Calculated properties

BEEF-vdW on rev-vdW-DF2 geometries predicts that an ordered monolayer of the thiol C4H10S (R-SH → RS* + H*, R = butyl, H* on a surface anion) on bare anatase TiO$_2$(101) slab (remark: not checked against measurements; a small difference, which magnifies errors; at one density or more, protons moved, so the layer isn't quite the equation's product) has an incremental reaction energy per added molecule (2.58 → 3.45 nm⁻², negative if exothermic) of -0.1 eV and an incremental reaction energy per added molecule (3.45 → 5.17 nm⁻², negative if exothermic) of -0.5 eV.

optB88-vdW//r²SCAN+rVV10 gives an inhibitor layer of ethanol (bound by EtOH + OH* → C2H5O* + H2O) on amorphous SiO2 with 4.1 OH per nm² (1.45 nm² cell) (remark: r2SCAN+rVV10 missed its lab check on layers' densities and losses; one patch of a glass that a learned potential made; the slab has a lower form; this layer may not form) a ΔE per molecule added, θ = 0 → 0.7 nm⁻² of -0.29 eV, a ΔE per molecule added, θ = 0.7 → 1.4 nm⁻² of -0.26 eV, a ΔE per molecule added, θ = 1.4 → 2.1 nm⁻² of -0.23 eV, a ΔE per molecule added, θ = 2.1 → 2.8 nm⁻² of -0.13 eV, a ΔE per molecule added, θ = 2.8 → 3.4 nm⁻² of -0.08 eV and a ΔE per molecule added, θ = 3.4 → 4.1 nm⁻² of 0.26 eV.

r²SCAN+rVV10 on rev-vdW-DF2 geometries predicts that an ordered monolayer of the amine C6H7N (R-NH2 → RNH2*, R = phenyl) on Co(0001) (clean surface) (remark: not checked against measurements; a small difference, which magnifies errors) has an incremental reaction energy per added molecule (3.17 → 3.81 nm⁻², negative if exothermic) of -1.0 eV and an incremental reaction energy per added molecule (3.81 → 4.76 nm⁻², negative if exothermic) of 0.4 eV.

rev-vdW-DF2//r²SCAN+rVV10 predicts that an inhibitor layer of acetic acid (bound by AcOH + OH* → C2H3O2* + H2O) on a-HfO$_2$ slab with 6.7 surface OH per nm² (lateral cell area: 1.19 nm²) (remark: r2SCAN+rVV10 missed its lab check on layers' densities and losses; one patch of a glass that a learned potential made) has a ΔE per molecule added, θ = 0 → 0.8 nm⁻² of -0.39 eV, a ΔE per molecule added, θ = 0.8 → 1.7 nm⁻² of -0.53 eV, a ΔE per molecule added, θ = 1.7 → 2.5 nm⁻² of -0.48 eV, a ΔE per molecule added, θ = 2.5 → 3.3 nm⁻² of -0.41 eV, a ΔE per molecule added, θ = 3.3 → 4.2 nm⁻² of -0.66 eV and a ΔE per molecule added, θ = 4.2 → 5 nm⁻² of 0.07 eV.